{"compound": "SiC", "space_group": "F-43m, no. 216", "system": "[100] tensile test at a constant confining pressure of 8 GPa, other stresses relaxed, stress and strain measured from the hydrostatically compressed state", "method": "r2SCAN meta-GGA", "transverse strain ε⊥ orthogonal to [010] and the load under an applied tensile strain of 15% [%]": -2.6, "transverse strain ε⊥ orthogonal to [010] and the load under an applied tensile strain of 17.5% [%]": -2.7, "transverse strain ε⊥ orthogonal to [010] and the load under an applied tensile strain of 20% [%]": -2.8, "transverse strain ε⊥ orthogonal to [010] and the load under an applied tensile strain of 22.5% [%]": -2.9, "transverse strain ε⊥ orthogonal to [010] and the load under an applied tensile strain of 25% [%]": -2.9, "transverse strain ε⊥ orthogonal to [010] and the load under an applied tensile strain of 27.5% [%]": -2.8}
{"compound": "Ni3Si", "space_group": "Pm-3m, no. 221", "system": "L1_2 phase, under uniaxial tensile stress along [111]", "method": "r2SCAN meta-GGA", "remark": "past the first instability in r2SCAN", "transverse strain ε⊥ orthogonal to [1-10] and the load under an applied tensile strain of 10% [%]": -1.8, "transverse strain ε⊥ orthogonal to [1-10] and the load under an applied tensile strain of 12.5% [%]": -2.1, "transverse strain ε⊥ orthogonal to [1-10] and the load under an applied tensile strain of 15% [%]": -2.4, "transverse strain ε⊥ orthogonal to [1-10] and the load under an applied tensile strain of 17.5% [%]": -2.7, "transverse strain ε⊥ orthogonal to [1-10] and the load under an applied tensile strain of 20% [%]": -2.9, "transverse strain ε⊥ orthogonal to [1-10] and the load under an applied tensile strain of 22.5% [%]": -3.1}
{"compound": "Ru", "space_group": "Fm-3m, no. 225", "system": "stretched along [210], otherwise unconstrained", "method": "r2SCAN meta-GGA", "remark": "past the first instability in r2SCAN", "transverse strain ε⊥ orthogonal to [001] and the load under an applied tensile strain of 20% [%]": -1.7}
{"compound": "AlN", "space_group": "P6_3mc, no. 186", "system": "ordered alloy with B substituting for 1 of 8 Al atoms, wurtzite, charge-neutral Al7BN8 supercell, space group P3m1, uniaxial tension along [0001], other stress components relaxed", "method": "r2SCAN meta-GGA", "remark": "the structure may change to another form before the highest stress", "transverse strain ε⊥ orthogonal to [2-1-10] and the load under an applied tensile strain of 14.4% [%]": -1.6, "transverse strain ε⊥ orthogonal to [2-1-10] and the load under an applied tensile strain of 14.7% [%]": -1.7, "transverse strain ε⊥ orthogonal to [2-1-10] and the load under an applied tensile strain of 15.3% [%]": -1.7, "transverse strain ε⊥ orthogonal to [2-1-10] and the load under an applied tensile strain of 16.6% [%]": -1.7, "transverse strain ε⊥ orthogonal to [2-1-10] and the load under an applied tensile strain of 17.8% [%]": -1.7, "transverse strain ε⊥ orthogonal to [2-1-10] and the load under an applied tensile strain of 18.4% [%]": -1.7}
{"compound": "CaO", "space_group": "Fm-3m, no. 225", "system": "stretched along [100], otherwise unconstrained", "method": "r2SCAN meta-GGA", "[010] lateral strain at a longitudinal tensile strain of 1% [%]": -0.2, "[010] lateral strain at a longitudinal tensile strain of 2.5% [%]": -0.5, "[010] lateral strain at a longitudinal tensile strain of 5% [%]": -0.9, "[010] lateral strain at a longitudinal tensile strain of 7.5% [%]": -1.3}
{"compound": "ZrN", "space_group": "Fm-3m, no. 225", "system": "constant hydrostatic P = −2 GPa, tension ∥ [111], other σij relaxed, σ and ε referenced to the state under P alone", "method": "r2SCAN meta-GGA", "transverse strain ε⊥ orthogonal to [1-10] and the load under an applied tensile strain of 1% [%]": -0.3, "transverse strain ε⊥ orthogonal to [1-10] and the load under an applied tensile strain of 2.5% [%]": -0.7, "transverse strain ε⊥ orthogonal to [1-10] and the load under an applied tensile strain of 5% [%]": -1.3, "transverse strain ε⊥ orthogonal to [1-10] and the load under an applied tensile strain of 7.5% [%]": -1.9, "transverse strain ε⊥ orthogonal to [1-10] and the load under an applied tensile strain of 10% [%]": -2.3, "transverse strain ε⊥ orthogonal to [1-10] and the load under an applied tensile strain of 12.5% [%]": -2.8}
{"compound": "BeO", "space_group": "P6_3mc, no. 186", "system": "wurtzite, uniaxial tension along [10-10], all other stress components relaxed", "method": "r2SCAN meta-GGA", "transverse strain ε⊥ orthogonal to [-12-10] and the load under an applied tensile strain of 13.2% [%]": -2.0, "transverse strain ε⊥ orthogonal to [-12-10] and the load under an applied tensile strain of 14.1% [%]": -2.0, "transverse strain ε⊥ orthogonal to [-12-10] and the load under an applied tensile strain of 14.6% [%]": -1.9, "transverse strain ε⊥ orthogonal to [-12-10] and the load under an applied tensile strain of 14.8% [%]": -1.9, "transverse strain ε⊥ orthogonal to [-12-10] and the load under an applied tensile strain of 15% [%]": -1.8}
{"compound": "Si3N4", "space_group": "P31c, no. 159", "system": "α-Si3N4-type, uniaxial tension along [2-1-10], other stresses relaxed", "method": "r2SCAN meta-GGA", "transverse strain ε⊥ orthogonal to [01-10] and the load under an applied tensile strain of 1% [%]": -0.2, "transverse strain ε⊥ orthogonal to [01-10] and the load under an applied tensile strain of 2.5% [%]": -0.5, "transverse strain ε⊥ orthogonal to [01-10] and the load under an applied tensile strain of 5% [%]": -0.8, "transverse strain ε⊥ orthogonal to [01-10] and the load under an applied tensile strain of 7.5% [%]": -1.2, "transverse strain ε⊥ orthogonal to [01-10] and the load under an applied tensile strain of 10% [%]": -1.5, "transverse strain ε⊥ orthogonal to [01-10] and the load under an applied tensile strain of 12.5% [%]": -1.8}